Task: estimate the r2SCAN result for PdS$_{12}$Ti$_6$ (C2/m, #12).
Answer: Pd-4d N(E$_F$) per eV per Pd atom 0.50, Ti-3d N(E$_F$) per eV per Ti atom 0.42 and S-3p N(E$_F$) per eV per S atom 0.086

Q: What does r2SCAN+rVV10 give for Bi$_2$InSn (Fm$\bar{3}$m, #225)?
A: The plasma energy ħω_p is 9.13 eV, the √⟨v_F²⟩ is 12.6 ×10⁵ m/s and the ρ·λ is 7.66 ×10⁻¹⁶ Ω m².

Task: estimate the r2SCAN result for Ca$_3$Cu$_3$Si (C2/m, #12).
Answer: average QTAIM atomic volume of Ca 15.6 Å³, average QTAIM atomic volume of Cu 27.0 Å³ and average QTAIM atomic volume of Si 24.5 Å³

Q: What does r2SCAN+U give for FeIrO$_5$ (P$\bar{1}$, #2)?
A: The elastic stiffness constant C$_{24}$ is -12.7 GPa, the elastic stiffness constant C$_{25}$ is -10.0 GPa, the elastic stiffness constant C$_{26}$ is 16.9 GPa, the elastic stiffness constant C$_{34}$ is 22.1 GPa, the elastic stiffness constant C$_{35}$ is -46.2 GPa and the elastic stiffness constant C$_{36}$ is -1.2 GPa.

Task: estimate the r2SCAN result for Ba4Mg3Au (P4/mmm).
Answer: per-atom electron population of the occupied Ba(5p) states 6.0, centroid of the occupied Ba 5p PDOS (E$_F$ = 0) -14.22 eV, per-atom electron population of the occupied Au(5d) states 9.9 and centroid of the occupied Au 5d PDOS (E$_F$ = 0) -4.34 eV

Q: What does r2SCAN+rVV10 give for Ag$_2$BaBiSb (P4/nmm, #129)?
A: The per-atom electron population of the occupied Ba(5p) states is 6.0, the centroid of the occupied Ba 5p PDOS (E$_F$ = 0) is -13.85 eV, the per-atom electron population of the occupied Ag(4d) states is 9.8, the centroid of the occupied Ag 4d PDOS (E$_F$ = 0) is -4.87 eV, the per-atom electron population of the occupied Bi(6s) states is 1.9 and the centroid of the occupied Bi 6s PDOS (E$_F$ = 0) is -10.95 eV.

Task: estimate the r2SCAN+rVV10 result for LaSe$_4$Sn$_2$ (Cmcm, #63).
Answer: average QTAIM atomic volume of La 22.7 Å³, average QTAIM atomic volume of Sn 21.0 Å³ and average QTAIM atomic volume of Se 31.7 Å³

Q: What does r2SCAN + spin-orbit coupling give for Mg$_2$SeTe (R$\bar{3}$m, #166)?
A: The spin splitting of the valence band is 0.00 meV, the α (VB spin splitting) is 0.00 eV Å, the CB spin splitting is 0.00 meV and the spin-splitting coefficient α$_{CB}$ is 0.00 eV Å.

Task: estimate the r2SCAN result for BaScPt2Zn (I-4m2).
Answer: Ba-site V$_{zz}$ 7.43 ×10²¹ V/m², asymmetry parameter of the electric field gradient at Ba 0.00, magnitude of C$_Q$(Ba) 42.4 MHz, highest nuclear quadrupole resonance frequency of barium 21.2 MHz, Sc-site V$_{zz}$ 2.09 ×10²¹ V/m² and asymmetry parameter of the electric field gradient at Sc 0.00

Task: estimate the r2SCAN result for Ag$_2$Al$_7$Yb$_3$ (R$\bar{3}$m, #166).
Answer: Ag-site V$_{zz}$ -3.67 ×10²¹ V/m² and asymmetry parameter of the electric field gradient at Ag 0.00

Q: What does r2SCAN give for BaK$_4$Np$_3$O$_{12}$ (Im$\bar{3}$m, #229)?
A: The CBM effective mass is 3.20 m_e.

Task: estimate the r2SCAN result for TiZr$_5$ (Amm2, #38).
Answer: elastic stiffness constant C$_{44}$ 41.4 GPa, elastic stiffness constant C$_{55}$ 34.5 GPa and elastic stiffness constant C$_{66}$ 34.4 GPa